## regular Si-Si bond with added H and OH near the interface of Si4O5N2 on Si(001), at a depth of 0.1 Å in amorphous Si$_{4}$O$_{5}$N$_{2}$ from interface 2
HISS results
remark: one site in one model; a lower state of another sort isn't counted; a lower structure may be missing; its depth differs with its charge; not checked against measurements
passivation reaction energy (negative if exothermic) exchanging atoms with H2 molecules and O2 molecules (Fermi level at mid-gap of Si): -3.03 eV
passivation reaction energy (negative if exothermic) from H2O (Fermi level at mid-gap of Si): -0.27 eV